DFT results

r2SCAN+rVV10 run on Bi adatom on Al(111), no chemical reaction with the support (remark: this method missed its lab check) finished: adatom adsorption energy vs. free atom, sign chosen so that positive means bound = 2.85 eV
HSE06+D3(BJ)//r2SCAN+rVV10 run on single Mo adatom on Si(100)-(2×1), with one OH and one H on each dimer, and every OH on the same side of the row, not restricted to non-reactive adsorption (remark: the same calculation in r2SCAN+rVV10 missed its lab check; may include a change of the surface itself; an atom lies within the surface; it reacts with the surface, and a lower structure may well be missing) finished: adatom adsorption energy vs. free atom, sign chosen so that positive means bound = 3.65 eV
HSE06+D3(BJ)//r2SCAN+rVV10 run on a single Fe adatom on bare InP(110), including any reaction with the surface (remark: the same calculation in r2SCAN+rVV10 missed its lab check; an atom lies within the surface; it reacts with the surface, and a lower structure may well be missing) finished: adatom adsorption energy vs. free atom, sign chosen so that positive means bound = 3.25 eV
r2SCAN+rVV10 run on a single Mg adatom on α-cristobalite SiO2(101) with 2.4 OSiMe3 and 2.4 OH per nm², unreacted with the surface (remark: this method missed its lab check; an atom lies within the surface) finished: adatom adsorption energy vs. free atom, sign chosen so that positive means bound = 0.16 eV
RPBE run on Zn adatom on Ta(110), no chemical reaction with the support (remark: the same calculation in r2SCAN+rVV10 missed its lab check) finished: adatom adsorption energy vs. free atom, sign chosen so that positive means bound = 1.18 eV
r2SCAN+rVV10 run on single Ag adatom on bare rutile TiO2(110), no chemical reaction with the support (remark: this method missed its lab check; depends on the slab's thickness) finished: adatom adsorption energy vs. free atom, sign chosen so that positive means bound = 1.08 eV